Calculated properties

monoclinic Al₃₄H₆N₃₆ in Cm, No. 8, vacancy on the N sublattice (V_N) / the study of a defect in HSE06 (on r²SCAN's structures) / defect's donor level by HSE06, below the conduction-band bottom: 1.57 eV / defect's acceptor level by HSE06, above the valence-band top: 3.52 eV / distance of the anion vacancy's deepest level from a band edge, by HSE06: 1.57 eV
rhombohedral yttrium orthoborate (YBO₃) in R3̄c, No. 167 / DFT (PBEsol) / net magnetic moment: 0.00 μB/atom
PdPt3Bi4 in P-3m1, (10-10) surface / DFT (PBEsol) / work function: 4.20 eV
monoclinic NbO₄Zr in C2/m, No. 12 / HSE06 hybrid DFT / calculated band gap: 1.11 eV
orthorhombic Al₂As₃Ga in Pbca, No. 61 / r²SCAN+rVV10 / net magnetic moment: 0.00 μB/atom
tetragonal CoPdPt₂(203) surface in P4/mmm, No. 123 / r2SCAN meta-GGA / surface energy: 1.82 J/m2
tetragonal CdHg₂Te₄Zn in I4̄, No. 82 / r²SCAN+rVV10 / formation energy: -0.34 eV/atom
LiBC in P63/mmc, (11-20) surface / band alignment in G0W0 (on r²SCAN's bands) (remark: about 0.9 eV more on a face of like energy) / ionisation energy by G0W0: 4.62 eV / electron affinity by G0W0: 2.91 eV
Al2CCl2 in R-3m / r²SCAN+rVV10 / volume: 16.9 Å³/atom
monoclinic O₉Ti₅ in Cm, No. 8 / r2SCAN meta-GGA (remark: the magnetic order is undecided) / largest atomic moment: 0.34 μB / magnetisation: 0.15 T / size of the spin polarisation at Fermi level: 100 % / lead of parallel spins over the best other order: 3.9 meV per magnetic atom
hexagonal Al₇As₉Ga₂ in P6₃cm, No. 185 / r²SCAN+rVV10 / volume: 22.7 Å³/atom
Cu2Zn2Ge3I12 in P-1, Ga on Ge's site / the study of a defect (r²SCAN+rVV10, against HSE06's band edges) / dopant's formation energy in mid-gap: 0.76 eV
HfGe2 in Cmcm, (021) surface / r2SCAN meta-GGA (remark: on (021), next to Ge and Hf) / barrier to splitting gaseous H2 in r2SCAN: 0.32 eV / barrier to splitting adsorbed H2 in r2SCAN: 0.42 eV / transition-state energy for splitting H2 in r2SCAN: 0.32 eV / energy of H2's fragments side by side in r2SCAN: -0.11 eV
tetragonal CeGeMn in P4/nmm, No. 129 / the free ion's multiplets / free f ion's effective moment at 300 K: 2.6 μB
rhombohedral CoGe₄Tc₃ in R3, No. 146 / r2SCAN meta-GGA / volume: 14.1 Å³/atom
monoclinic Cu₃Ni₁₂V₄Zn in P2₁/m, No. 11 / r2SCAN meta-GGA / net magnetic moment: 0.00 μB/atom